First-principles data

La3TiPd12 [P4/mmm], Hf substituting for La (site 1 of 2), 1 in 6; PET-MAD-S 1.6 (machine-learned potential); substitution energy E_sub 0.0 eV
full-Heusler GaMnCo2, Co-site Zn, substituted fraction x = 1/16; TM (remark: doubtful: it includes the strain energy of another functional's geometry); substitution energy E_sub 0.8 eV
GeSi7 [P-4m2], Bi substituting for Ge, 1 in 4; r²SCAN+SOC; substitution energy E_sub 1.9 eV
MoN2 (molybdenum dinitride) [P-6m2], N-site As, substituted fraction x = 1/36; HSE06; substitution energy E_sub 3.8 eV